First-principles data

At the HSE06-D3(BJ)//r2SCAN+rVV10 level, the reaction N-H* + Cu(acac)2 → N-Cu(acac)* + Hacac (first ligand exchange) on β-Si3N4(0001) surface with 6.0 NH2/nm² and 6.0 NH/nm² (A = 1.50 nm² per surface cell) (remark: not checked against measurements) shows an adsorption energy before reaction (negative if bound) of -1.19 eV, a reaction energy (from the separated reactants to the separated products) of 0.29 eV, a reaction energy (from the separated reactants to the separated products, at the best site found) of -0.11 eV, a reaction energy (from the separated reactants to the adsorbed products, before desorption) of -0.34 eV and a desorption energy of the gaseous product of 0.63 eV. At the HSE06-D3(BJ)//r2SCAN+rVV10 with a ωB97M-V cluster correction level, the reaction Zn-O-H* + GaMe3 → Zn-O-GaMe2* + CH4 (next cycle's ligand exchange; following O-H* + ZnMe2 → O-ZnMe* + CH4 and then O-ZnMe* + H2O → O-Zn(OH)* + CH4; the grafted Zn is bonded to one O and one OH of the surface) on (101) face of α-cristobalite (SiO2) bearing 4.9 single silanols (≡Si–OH) per square nanometre (in-plane supercell area of 1.63 nm²) (remark: not checked against measurements) shows an adsorption energy before reaction (negative if bound) of -1.14 eV, a reaction energy (from the separated reactants to the separated products) of -1.24 eV, a reaction energy (from the separated reactants to the adsorbed products, before desorption) of -1.33 eV and a desorption energy of the gaseous product of 0.10 eV. At the RPBE//r2SCAN+rVV10 level, the etch step (*Si)2(*SiCl)CCl + HCl(g) → (*Si)2CHCl + *SiCl2 (HCl breaking the C-Si dimer bond; C in place of the reacting Si atom) on chlorine-passivated Si(100)-2×1 surface with one chlorine atom on each dimer atom (simulation cell of 1.18 nm²) (remark: not checked against measurements) shows an adsorption energy before reaction (negative if bound) of 0.05 eV and a reaction energy (from the separated reactants to the product) of -0.40 eV. According to HSE06-D3(BJ)//r2SCAN+rVV10, the reaction GaCH3(g) + H* → GaH(CH3)* (insertion in a surface bond) at a surface Ge atom on hydrogen-passivated germanium (001) surface with 2×1 periodicity (A = 2.56 nm² per surface cell) (remark: not checked against measurements) has an adsorption energy before reaction (negative if bound) of -0.72 eV and a reaction energy (from the separated reactants to the product) of -1.49 eV.